Task: estimate the DFT (PBEsol) result for H12O9TeZn (R3).
Answer: bulk modulus K 43 GPa

Task: estimate the DFT (PBEsol) result for Ni4S4V (I-42m).
Answer: bulk modulus K 132 GPa

Task: estimate the BLYP+D3(BJ) result for K2NaP (P63/mmc).
Answer: bulk modulus K 22 GPa

Task: estimate the r2SCAN meta-GGA result for BeCdGeO4 (I-4).
Answer: bulk modulus K 108 GPa

Q: What does PET-OMAD-S (machine-learned potential) give for Cu2S2Sr (I4/mmm)?
A: The bulk modulus K is 77 GPa.

Q: What does SevenNet-l3i5 (machine-learned potential) give for O9Si4Sr (P-6c2) (in the BaSi4O9 lattice)?
A: The bulk modulus K is 117 GPa.

Task: estimate the DFT (PBEsol) result for ordered Mg0.6Cd0.2Zn0.2Se0.2Te0.8 (Cm).
Answer: bulk modulus K 41 GPa

Q: What does DFT (PBEsol) give for Co7Ti2 (Fmmm)?
A: The bulk modulus K is 212 GPa.

Task: estimate the MACE-MPA-0 (machine-learned potential) result for Ni5Ru4 (I4/mmm) (in the Fe4Ni5 lattice).
Answer: bulk modulus K 404 GPa

Task: estimate the DFT (PBEsol) result for CrGaRu (P3m1) (remark: doubtful).
Answer: bulk modulus K 203 GPa

Task: estimate the DFT-LDA result for AlOSc3 (Pm-3m).
Answer: bulk modulus K 117 GPa

Q: What does PET-OMat-S (machine-learned potential) give for HfCr4Zn3 (P4/mmm) (remark: not the ground state)?
A: The bulk modulus K is 98 GPa.

Task: estimate the r2SCAN meta-GGA result for Fe2LaPb (P63/mmc) (remark: doubtful).
Answer: bulk modulus K 66 GPa

Q: What does PET-MAD-S 1.6 (machine-learned potential) give for Y2ScInN4 (Pmmm)?
A: The bulk modulus K is 171 GPa.

Task: estimate the DFT (PBEsol) result for AuNaTe (P63/mmc).
Answer: bulk modulus K 36 GPa

Q: What does MACE-MPA-0 (machine-learned potential) give for yttrium orthoniobate (I41/amd)?
A: The bulk modulus K is 123 GPa.

Task: estimate the DFT (PBEsol) result for Ta2MnPt9 (P4/mmm) (on the lattice of Zr2MnPt9).
Answer: bulk modulus K 240 GPa

Q: What does DFT (PBEsol) give for IrKSe2 (R-3m) (in the KIrS2 lattice)?
A: The bulk modulus K is 113 GPa.

Q: What does DFT (PBEsol) give for CdPbS4Tl2 (I-42m)?
A: The bulk modulus K is 31 GPa.

Q: What does PET-OMat-S (machine-learned potential) give for Ge8V3W (Immm)?
A: The bulk modulus K is 140 GPa.

Task: estimate the WC result for Y2NiZn (P4/mmm).
Answer: bulk modulus K 80 GPa

Q: What does MACE-MPA-0 (machine-learned potential) give for Co2IrPt3Rh2 (Fmmm)?
A: The bulk modulus K is 263 GPa.

Task: estimate the Stillinger-Weber (force field) result for ordered Cd0.75Hg0.25S0.25Se0.75 (P3m1).
Answer: bulk modulus K 56 GPa

Q: What does DFT (PBEsol) give for Ba2SrCl6 (P-62m)?
A: The bulk modulus K is 40 GPa.

Q: What does HSE06+D3(BJ) give for tungsten(IV) sulfide (R-3m)?
A: The bulk modulus K is 62 GPa.
In experiments on WS2 (P63/mmc), the bulk modulus is 61 GPa.

Q: What does PET-OMat-S (machine-learned potential) give for Ba2VInAl2S8 (P-42m) (on the lattice of Sr2VInAl2S8)?
A: The bulk modulus K is 43 GPa.

Q: What does MACE-MPA-0 (machine-learned potential) give for potassium chloroaurate (C2/c)?
A: The bulk modulus K is 12 GPa.

Task: estimate the DFT (PBEsol) result for Hg2SSnTe2 (P3m1).
Answer: bulk modulus K 34 GPa

Task: estimate the Stillinger-Weber (force field) result for Cd5Hg2Te7 (R3m).
Answer: bulk modulus K 43 GPa

Q: What does DFT-LDA give for ordered Ge0.875Si0.125 (P-43m)?
A: The bulk modulus K is 76 GPa.

Task: estimate the PET-OMat-S (machine-learned potential) result for Zr4RhGa (P4/mcc).
Answer: bulk modulus K 107 GPa

Task: estimate the PET-OMat-S (machine-learned potential) result for CeCuHf2N4 (Cmcm).
Answer: bulk modulus K 199 GPa